Task: estimate the hybrid DFT (HSE06) result for marcasite FeS2 (space group Pnnm) (+1% biaxial strain in the (001) plane).
Answer: theoretical lowest direct bandgap 2.737 eV

Task: estimate the hybrid DFT (HSE06) result for a two-dimensional structure of Se3 Te1 W2 (+1% biaxial strain in its plane).
Answer: theoretical lowest direct bandgap 1.778 eV

Task: estimate the DFT (LDA) result for K2 S3 (space group Pnma).
Answer: theoretical lowest direct bandgap 1.048 eV

Task: estimate the DFT (PBEsol) result for Al2 As1 P1 (space group P3m1).
Answer: theoretical lowest direct bandgap 1.870 eV